formula & space group & system & functional & result \\
\hline
NiSi$_3$P$_4$ & No. 121 & (102) surface plane & HSE06, as a correction to r2SCAN+rVV10 & ionisation energy by HSE06 5.53 eV; electron affinity by HSE06 at the most stable face 4.63 eV \\
Sc$_2$Ba$_3$O$_6$ & No. 139 & (001) surface plane & HSE06, as a correction to r2SCAN+rVV10 & ionisation energy by HSE06 4.80 eV; electron affinity by HSE06 1.35 eV \\
SnWO4 & Pnna & (010) surface & HSE06, as a correction to r2SCAN+rVV10 & ionisation energy by HSE06 5.39 eV; electron affinity by HSE06 at the most stable face 3.52 eV \\
B6As & R-3m & (01-12) surface & HSE06, as a correction to r2SCAN+rVV10 & ionisation energy by HSE06 6.46 eV; electron affinity by HSE06 3.06 eV \\